DFT-r2SCAN run on NOF3 (Pa-3, #205) finished: net spin moment = 0.00 μ_B/atom
r²SCAN+rVV10 run on CuGe2P3 (Cc) finished: net spin moment = 0.00 μ_B/atom